Computed values

formula & case & method & remark & result \\
\hline
Hf on Si's site near the interface of pseudomorphic Si0.75Ge0.25 on Si(001) & 2.1 Å into the Si0.75Ge0.25 from interface 1, at a site bonded to 4 Si & r2SCAN & one site in one model; one charge is only metastable; includes a wider rearrangement of the stack & ε(+2/0) − E$_{VBM}$, Si$_{0.75}$Ge$_{0.25}$ -0.41 eV \\
normal Si-Si bond with an extra H atom near the interface of SiO$_2$ on the (001) face of Si$_{0.75}$Ge$_{0.25}$ strained to Si & 1.6 Å into the Si0.75Ge0.25 from interface 1 & HSE06 & one site in one model; a metastable level; its depth differs with its charge; this method missed its lab check & ε(+1/0) − E$_{VBM}$, Si$_{0.75}$Ge$_{0.25}$ 0.63 eV; ε(0/-1) − E$_{VBM}$, Si$_{0.75}$Ge$_{0.25}$ 0.54 eV \\